Simulation summary

According to r²SCAN, HfAgAu2 (space group Fm-3m) has a reflectivity at 450 nm of 41 %, a reflectivity at 550 nm of 41 %, a reflectivity at 633 nm of 67 % and a reflectivity at 650 nm of 71 %.
According to r²SCAN+rVV10, Ba3BiP (space group Pnma) has a band gap pressure coefficient of 14.2 meV/GPa, a calculated band gap volume deformation potential of -0.40 eV, a calculated logarithmic volume derivative of the minimum direct bandgap of -0.40 eV and an inverse volume compressibility of 28.3 GPa.